First-principles data

| compound | case | functional | remark | result |
|---|---|---|---|---|
| amorphous In-Ga mixed oxide with a molar In-to-Ga ratio of 2:1 | In atom (bonded to 5 O; 3.74 Å from the defect) (the lower in coupling of 2 such) at an O vacancy holding two H (charge 0; as two H on metals; the missing O was bonded to 2 In and 1 Ga; nearest metals Ga at 1.9 Å, In at 2.0 Å, In at 2.1 Å, In at 3.4 Å and In at 3.8 Å) | HSE06 on r2SCAN geometries | such values missed their lab check, which had only other elements; a learned potential made the glass; the structure isn't a minimum in HSE06; includes a lasting rearrangement of the glass | quadrupole coupling C_Q of ¹¹⁵In -383 MHz |
| amorphous In-Zn mixed oxide with a molar In-to-Zn ratio of 5:1 | In atom (neighbours O at 2.14, 2.19, 2.23, 2.27 and 2.50 Å; H at 1.79 Å; nearest metal In at 3.30 Å; 1.79 Å from the defect) at interstitial H (charge -1; as H on metal; nearest metals In at 1.8 Å, In at 2.2 Å, In at 2.8 Å, In at 3.0 Å and In at 3.3 Å) | LAK on r2SCAN geometries | such values missed their lab check, which had only other elements; a learned potential made the glass; the structure isn't a minimum in HSE06; usually not the lowest form at this charge | quadrupole coupling C_Q of ¹¹⁵In -343 MHz; field-gradient asymmetry η 0.08 |